At the PET-OMat-S (machine-learned potential) level, Sn2CuAgNi4 in R-3m, #166 ((0001)-plane biaxial strain: +1.6%) shows an energy relative to the unstrained cell of 5.833 meV/atom and a mean in-plane stress, positive in tension of 4.076 GPa.
According to PET-OMat-S (machine-learned potential), YRu3SnSi in P-6m2 (+1.2% biaxial strain in the (0001) plane) has an energy relative to the unstrained cell of 3.256 meV/atom and a mean in-plane stress, positive in tension of 2.378 GPa.
At the GGA-PBEsol level, SnGe2Si3N8 in C2/m, #12 (uniaxial [100] strain of +3.6%) shows an energy relative to the unstrained cell of 16.65 meV/atom and a uniaxial stress, positive in tension of 14.98 GPa.
At the PET-OMat-S (machine-learned potential) level, Al2NP in P3m1, #156 ((0001)-plane biaxial strain: +1%) shows an energy relative to the unstrained cell of 1.834 meV/atom and a mean in-plane stress, positive in tension of 1.981 GPa.
According to GGA-PBE, Al2MgO4 in Imma, #74 ((010)-plane biaxial strain: +1.2%) has an energy relative to the unstrained cell of 3.531 meV/atom and a mean in-plane stress, positive in tension of 4.835 GPa.
According to MACE-MPA-0 (machine-learned potential), TiV2HfSi8 in Cm, #8 ((001)-plane biaxial strain: -0.5%) has an energy relative to the unstrained cell of 0.480 meV/atom and a mean in-plane stress, positive in tension of -1.108 GPa.
At the r²SCAN level, AlScY2O6 in P-6m2, #187 ((0001)-plane biaxial strain: +1%) shows an energy relative to the unstrained cell of 2.048 meV/atom and a mean in-plane stress, positive in tension of 2.542 GPa.
According to GGA-PBEsol, SnTiMg4O8 in F-43m, #216 ([110], [001] shear strain component = +1.5%) has an energy relative to the unstrained cell of 0.710 meV/atom and a shear stress of 1.404 GPa.
According to PET-OMat-S (machine-learned potential), Ta5HfC6 in P-3m1, #164 (uniaxial [0001] strain of -1.2%) has an energy relative to the unstrained cell of 1.905 meV/atom and a uniaxial stress, positive in tension of -4.541 GPa.
According to GGA-PBE, VIrSr2O6 in I4/m, #87 (under biaxial strain of +3% in the (110) plane, other dimensions fixed) has an energy relative to the unstrained cell of 24.36 meV/atom and a mean in-plane stress, positive in tension of 10.27 GPa.
At the MEAM (force field) level, rock-salt TiN ((110)-plane biaxial strain: +1%) shows an energy relative to the unstrained cell of 3.802 meV/atom and a mean in-plane stress, positive in tension of 6.272 GPa.
According to SevenNet-l3i5 (machine-learned potential), Zn2MnLa in P4/mmm, #123 (under biaxial strain of -2.25% in the (001) plane, other dimensions fixed) has an energy relative to the unstrained cell of 6.529 meV/atom and a mean in-plane stress, positive in tension of -2.557 GPa.
At the SevenNet-l3i5 (machine-learned potential) level, perovskite MgGeO3 in Pnma, #62 ((001)-plane biaxial strain: -0.5%) shows an energy relative to the unstrained cell of 0.566 meV/atom and a mean in-plane stress, positive in tension of -1.914 GPa.
At the GFN1-xTB (tight binding) level, Ga2Al2P3As in Pm, #6 (uniaxial [100] strain of -0.8%) shows an energy relative to the unstrained cell of 0.550 meV/atom and a uniaxial stress, positive in tension of -1.025 GPa.
At the PET-OMat-S (machine-learned potential) level, a free-standing 2D crystal of BiSbS3 (in-plane εxx = εyy = +0.8%) shows an energy relative to the unstrained cell of 0.926 meV/atom and a mean in-plane stress, positive in tension of 0.664 N/m.
At the r2SCAN+D3(BJ) level, Mo3TaS5Se3 in P3m1, #156 ((0001)-plane biaxial strain: +2%) shows an energy relative to the unstrained cell of 11.62 meV/atom and a mean in-plane stress, positive in tension of 4.872 GPa.
According to GGA-PBE, ideal beta-cristobalite SiO2 (uniaxial [001] strain of +2.4%) has an energy relative to the unstrained cell of 2.571 meV/atom and a uniaxial stress, positive in tension of 2.055 GPa.
At the PET-OMAD-S (machine-learned potential) level, BiTiBaNaO6 in F-43m, #216 (uniaxial [001] strain of +2%) shows an energy relative to the unstrained cell of 3.643 meV/atom and a uniaxial stress, positive in tension of 4.336 GPa.
At the PBE+D3(BJ) level, Mo4SSe6Te in Pm (+4.5% uniaxial strain along [010]) shows an energy relative to the unstrained cell of 18.52 meV/atom and a uniaxial stress, positive in tension of 6.327 GPa.
According to MACE-MPA-0+D3(BJ) (machine-learned potential), ZnMg7O8 in P2/m, #10 ((010)-plane biaxial strain: -3%) has an energy relative to the unstrained cell of 20.33 meV/atom and a mean in-plane stress, positive in tension of -12.08 GPa.
According to PET-OMAD-S (machine-learned potential), a sheet of HfSeTe (+2.4% biaxial strain in its plane) has an energy relative to the unstrained cell of 8.518 meV/atom and a mean in-plane stress, positive in tension of 1.332 N/m.
At the PET-OMat-S (machine-learned potential) level, GeSi2O6 in C222, #21 (under biaxial strain of +2% in the (100) plane, other dimensions fixed) shows an energy relative to the unstrained cell of 9.264 meV/atom and a mean in-plane stress, positive in tension of 4.846 GPa.
According to PET-OMat-S (machine-learned potential), WHfN2 in P-6m2, #187 ([0001], [11-20] shear strain component = +3.38%) has an energy relative to the unstrained cell of 5.680 meV/atom and a shear stress of 5.004 GPa.
According to GGA-PBEsol, HfPbO3 in P4mm, #99 (+1.6% strain along [001], no Poisson relaxation) has an energy relative to the unstrained cell of 2.262 meV/atom and a uniaxial stress, positive in tension of 3.047 GPa.
At the EAM (force field) level, FeNi in P-6m2, #187 (uniaxial [1-100] strain of -0.8%) shows an energy relative to the unstrained cell of 0.226 meV/atom and a uniaxial stress, positive in tension of -0.846 GPa.
According to r²SCAN, Si3As3N in P63/m, #176 (under biaxial strain of +3% in the (0001) plane, other dimensions fixed) has an energy relative to the unstrained cell of 20.37 meV/atom and a mean in-plane stress, positive in tension of 5.039 GPa.
According to PBE+D3(BJ), B2NP in Cm, #8 (uniaxial [001] strain of -1.2%) has an energy relative to the unstrained cell of 1.755 meV/atom and a uniaxial stress, positive in tension of -4.721 GPa.
According to SevenNet-l3i5 (machine-learned potential), rock-salt LaAs in Fm-3m, #225 ((001)-plane biaxial strain: +3%) has an energy relative to the unstrained cell of 23.47 meV/atom and a mean in-plane stress, positive in tension of 3.961 GPa.
According to r²SCAN, SnSi3 in P-4m2, #115 ((001)-plane biaxial strain: +1.5%) has an energy relative to the unstrained cell of 4.485 meV/atom and a mean in-plane stress, positive in tension of 2.042 GPa.
At the PET-OMAD-S (machine-learned potential) level, PdNiSi2 in P21/m (+1% biaxial strain in the (001) plane) shows an energy relative to the unstrained cell of 1.873 meV/atom and a mean in-plane stress, positive in tension of 2.280 GPa.
According to MACE-MPA-0+D3(BJ) (machine-learned potential), Sc2YN3 in C2/m, #12 ((001)-plane biaxial strain: +1%) has an energy relative to the unstrained cell of 3.321 meV/atom and a mean in-plane stress, positive in tension of 4.262 GPa.
According to SevenNet-0 (machine-learned potential), a free-standing 2D crystal of GeS (in-plane εxx = εyy = +0.5%) has an energy relative to the unstrained cell of 0.258 meV/atom and a mean in-plane stress, positive in tension of 0.207 N/m.